- monoclinic NaSr<sub>2</sub>AcTe<sub>2</sub>Se<sub>2</sub> [No. 10], +3% uniaxial strain along [010]: r²SCAN wavenumber of the lowest-lying optical phonon at the Brillouin zone centre (negative if imaginary) 43.62 cm-1, average high-frequency dielectric constant 5.245, directionally averaged long-wavelength refractive index 2.290
- CeCuGe [P63/mmc], +0.8% biaxial strain in the (0001) plane: GGA-PBEsol wavenumber of the lowest-lying optical phonon at the Brillouin zone centre (negative if imaginary) 56.99 cm-1
- trigonal calcium lanthanum sulfide Ca<sub>2</sub>LaS<sub>3</sub> [No. 164]: PET-OMat-S (machine-learned potential) wavenumber of the lowest-lying optical phonon at the Brillouin zone centre (negative if imaginary) 101.3 cm-1
- orthorhombic V-Ru compound VRu<sub>3</sub> [No. 25]: GGA-PBEsol wavenumber of the lowest-lying optical phonon at the Brillouin zone centre (negative if imaginary) 120.2 cm-1
- monoclinic Hf<sub>2</sub>GeS<sub>4</sub>Se<sub>2</sub> [No. 8], -1% uniaxial strain along [010]: r2SCAN+D3(BJ) wavenumber of the lowest-lying optical phonon at the Brillouin zone centre (negative if imaginary) 57.59 cm-1
- monoclinic ZrNbCN [No. 11]: PET-OMat-S (machine-learned potential) wavenumber of the lowest-lying optical phonon at the Brillouin zone centre (negative if imaginary) 127.5 cm-1
- tetragonal Ti<sub>3</sub>C<sub>2</sub>N [No. 139]: HISS wavenumber of the lowest-lying optical phonon at the Brillouin zone centre (negative if imaginary) 277.1 cm-1
- trigonal GeSb<sub>4</sub>STe<sub>6</sub> [No. 164]: rVV10 wavenumber of the lowest-lying optical phonon at the Brillouin zone centre (negative if imaginary) 14.73 cm-1
- InP [P63/mmc], at 2 GPa: optB88-vdW wavenumber of the lowest-lying optical phonon at the Brillouin zone centre (negative if imaginary) 73.66 cm-1
- rhombohedral rubidium rhenium chloride RbReCl<sub>6</sub> [No. 148], -1% biaxial strain in the (10-10) plane: r²SCAN wavenumber of the lowest-lying optical phonon at the Brillouin zone centre (negative if imaginary) 44.24 cm-1
- cubic cadmium gallium oxide CdGa<sub>2</sub>O<sub>4</sub> [No. 227], on the lattice of ZnGa2O4: r²SCAN wavenumber of the lowest-lying optical phonon at the Brillouin zone centre (negative if imaginary) 134.2 cm-1
- orthorhombic ordered CsBr<sub>0.75</sub>I<sub>0.25</sub> [No. 65], on the lattice of Fr4Br3I: GGA-PBEsol wavenumber of the lowest-lying optical phonon at the Brillouin zone centre (negative if imaginary) 25.13 cm-1, average high-frequency dielectric constant 2.622, directionally averaged long-wavelength refractive index 1.619